{"formula": "(110)-oriented MnZn surface", "sg": "No. 221", "case": "10.4 Å thick", "xc": "PET-OMat-S (machine-learned potential)", "E_surf [J m⁻²]": 1.41}
{"formula": "GaAlPSb", "sg": "R3m", "case": "(11-20) surface, 4.1 Å film", "xc": "SevenNet-l3i5 (machine-learned potential)", "E_surf [J m⁻²]": 0.41}
{"formula": "(100)-oriented Co2HfSi2 surface", "sg": "No. 139", "case": "7.4 Å thick", "xc": "SevenNet-l3i5 (machine-learned potential)", "E_surf [J m⁻²]": 2.15}
{"formula": "(11-20)-oriented PtAu surface", "sg": "No. 187", "case": "7.0 Å thick", "xc": "PBE", "remark": "doubtful: it includes the strain energy of another functional's geometry", "E_surf [J m⁻²]": 1.43}